Simulation summary

OH-terminated amorphous HfO2 (6.7 OH nm⁻²), reaction O-H* + Hf(NMe2)4 → O-Hf(NMe2)3* + HNMe2 (Hf(NMe2)4 = tetrakis(dimethylamido)hafnium) at a full inhibitor layer of 2,2,6,6-tetramethyl-3,5-heptanedione (enol) (bound by Hthd + OH* → C11H19O2* + H2O; 1.7 per nm²), cell footprint 1.19 nm², gas pressure set to 10 Pa by transition-state theory on optB88-vdW//r2SCAN+rVV10 (remark: not checked against measurements; a surface atom is drawn up, over an unknown barrier; an unconfirmed saddle; one patch of a glass that a learned potential made; with estimated vibrations) → log10 of the net rate per site in s⁻¹ at 150 °C, ignoring competing reactions -17.6, log10 of the net rate per site in s⁻¹ at 250 °C, ignoring competing reactions -15.3, log10 of the net rate per site in s⁻¹ at 350 °C, ignoring competing reactions -13.7
amorphous Si3N4 with 4.3 NH2 and 4.3 NH per nm², reaction [CH3O3S]* + Ru(tmm)(CO)3 → [CH3O3S]Ru(tmm)(CO)2* + CO (Ru(tmm)(CO)3 = tricarbonyl(trimethylenemethane)ruthenium) at a full inhibitor layer of methanesulfonic acid (bound by MeSO3H + NH2* → CH3SO3* + NH3; 3.4 per nm²), less one molecule per cell,, 1.16 nm² cell, gas at 10 Pa by transition-state theory on HSE06-D3(BJ)//r2SCAN+rVV10 (remark: not checked against measurements; an unconfirmed saddle; its edge-sharing tetrahedra may be unusually reactive; one patch of a glass that a learned potential made; the slab has a lower form; with estimated vibrations) → log10 of the net rate per site in s⁻¹ at 150 °C, ignoring competing reactions -15.5, log10 of the net rate per site in s⁻¹ at 250 °C, ignoring competing reactions -12.6, log10 of the net rate per site in s⁻¹ at 350 °C, ignoring competing reactions -10.6
model SiOCH: methylated a-SiO2, 2.8 Si-CH3 nm⁻², 1.4 OH nm⁻², reaction O-H* + Ru(PhEt)(Et-chd) → O-Ru(Et-chd)(PhEt·H)* (Ru(PhEt)(Et-chd) = (1-ethyl-1,4-cyclohexadiene)(ethylbenzene)ruthenium), cell footprint 1.45 nm², gas pressure set to 10 Pa by transition-state theory on r2SCAN+rVV10 (remark: this method missed its lab check on sticking probabilities; a lower path may exist; one patch of a glass that a learned potential made; the product can fall back, so it assumes a further step that takes 1 s; the slab may have a lower form; with estimated vibrations) → log10 of the net rate per site in s⁻¹ at 150 °C, ignoring competing reactions -13.1, log10 of the net rate per site in s⁻¹ at 250 °C, ignoring competing reactions -13.7, log10 of the net rate per site in s⁻¹ at 350 °C, ignoring competing reactions -14.1, log10 of the net rate per site in s⁻¹ at 450 °C, ignoring competing reactions -14.4
clean W(110), reaction [C2H3O2]* + HfCp(OMe)3 → OMe* + [C2H3O2]Hf(C5H5)(OMe)2* (HfCp(OMe)3 = (cyclopentadienyl)trimethoxohafnium) at a full inhibitor layer of acetic acid (bound by AcOH → C2H3O2* + ½ H2; 7.4 per nm²), cell footprint 1.48 nm², gas pressure set to 10 Pa by transition-state theory on r2SCAN+rVV10 (remark: not checked against measurements; from a constrained structure, not a true saddle; the final products' energy is unknown; with estimated vibrations) → log10 of the net rate per site in s⁻¹ at 150 °C, ignoring competing reactions -59.8, log10 of the net rate per site in s⁻¹ at 250 °C, ignoring competing reactions -49.8, log10 of the net rate per site in s⁻¹ at 350 °C, ignoring competing reactions -43.0
clean Ru(0001), reaction RuO4 → RuO3* + O* at a full inhibitor layer of N,N-dimethylaniline (bound by PhNMe2 → C8H10N* + ½ H2; 1.9 per nm²), cell footprint 1.57 nm², gas pressure set to 10 Pa by transition-state theory on optB88-vdW//r2SCAN+rVV10 (remark: not checked against measurements; from a constrained structure, not a true saddle; its electronic state is in doubt; other bonds change too; the inhibitors move aside, over an unknown barrier; with estimated vibrations) → log10 of the net rate per site in s⁻¹ at 150 °C, ignoring competing reactions 4.3, log10 of the net rate per site in s⁻¹ at 250 °C, ignoring competing reactions 4.3, log10 of the net rate per site in s⁻¹ at 350 °C, ignoring competing reactions 4.2
bare TiN(100), reaction Ru(dmbd)(CO)3 → Ru(CO)3* + dmbd* (Ru(dmbd)(CO)3 = tricarbonyl(2,3-dimethylbutadiene)ruthenium) at a full inhibitor layer of aniline (bound by aniline → C6H6N* + ½ H2; 4.5 per nm²), 1.78 nm² cell, gas at 10 Pa by transition-state theory on rev-vdW-DF2//r2SCAN+rVV10 (remark: not checked against measurements; from a constrained structure, not a true saddle; its electronic state is in doubt; the final products' energy is unknown; the inhibitors move aside, over an unknown barrier; with estimated vibrations) → log10 of the net rate per site in s⁻¹ at 150 °C, ignoring competing reactions -73.3, log10 of the net rate per site in s⁻¹ at 250 °C, ignoring competing reactions -59.9, log10 of the net rate per site in s⁻¹ at 350 °C, ignoring competing reactions -50.8
OH-terminated amorphous Al2O3 (7.2 OH nm⁻²), reaction C6H6O3P* + H* → PhPO3H2 at a full inhibitor layer of phenylphosphonic acid (bound by PhPO3H2 + OH* → PC6H6O3* + H2O; 3.6 per nm²), supercell area of 1.11 nm² by transition-state theory on rev-vdW-DF2//r2SCAN+rVV10 (remark: r2SCAN+rVV10 missed its lab check on layers' densities and losses; one patch of a glass that a learned potential made; other bonds change too; the loss may only thin the layer; the saddle may be that of another motion; the slab has a lower form; with estimated vibrations) → log10 of the net rate per site in s⁻¹ at 150 °C, ignoring competing reactions -26.1, log10 of the net rate per site in s⁻¹ at 250 °C, ignoring competing reactions -17.6, log10 of the net rate per site in s⁻¹ at 350 °C, ignoring competing reactions -11.9, log10 of the net rate per site in s⁻¹ at 450 °C, ignoring competing reactions -7.8
clean (001) surface of C54-TiSi2, reaction MoCl5 → MoCl4* + Cl* at a full inhibitor layer of (dimethylamino)trimethylsilane (bound by SiMe3(NMe2) → SiC3H9* + C2H6N*; 1.3 per nm²), cell footprint 1.57 nm², gas pressure set to 10 Pa by transition-state theory on r2SCAN+rVV10 (remark: not checked against measurements; from a constrained structure, not a true saddle; other bonds change too; the product can fall back, so it assumes a further step that takes 1 s; the slab has a lower form; with estimated vibrations) → log10 of the net rate per site in s⁻¹ at 250 °C, ignoring competing reactions -4.3, log10 of the net rate per site in s⁻¹ at 400 °C, ignoring competing reactions -2.9, log10 of the net rate per site in s⁻¹ at 550 °C, ignoring competing reactions -2.0
bare Mo(110), reaction Ru(tmm)(CO)3 → Ru(tmm)(CO)2* + CO* (Ru(tmm)(CO)3 = tricarbonyl(trimethylenemethane)ruthenium) at a full inhibitor layer of acetylacetone (enol) (bound by Hacac → C5H7O2* + ½ H2; 3.3 per nm²), less one molecule per cell,, 1.54 nm² cell, gas at 10 Pa by transition-state theory on optB88-vdW//r2SCAN+rVV10 (remark: not checked against measurements; from a constrained structure, not a true saddle; the product can fall back, so it assumes a further step that takes 1 s; the top may be a constrained point on the way into the layer; with estimated vibrations) → log10 of the net rate per site in s⁻¹ at 150 °C, ignoring competing reactions -3.8, log10 of the net rate per site in s⁻¹ at 250 °C, ignoring competing reactions -5.3, log10 of the net rate per site in s⁻¹ at 350 °C, ignoring competing reactions -6.9
a-Ta2O5 with chemisorbed Ru(CO)3(tmm·H) (OH: 4.7 nm⁻², bound through O, formed from Ru(tmm)(CO)3 + O-H*), reaction Ru(CO)3(tmm·H)* + H2 → RuH(CO)3* + tmm·H2, cell footprint 1.27 nm², gas pressure set to 10 Pa by transition-state theory on HSE06-D3(BJ)//r2SCAN+rVV10 (remark: not checked against measurements; one patch of a glass that a learned potential made; the slab has a lower form; with estimated vibrations) → log10 of the net rate per site in s⁻¹ at 150 °C, ignoring competing reactions -9.8, log10 of the net rate per site in s⁻¹ at 250 °C, ignoring competing reactions -7.4, log10 of the net rate per site in s⁻¹ at 350 °C, ignoring competing reactions -5.8, log10 of the net rate per site in s⁻¹ at 450 °C, ignoring competing reactions -4.6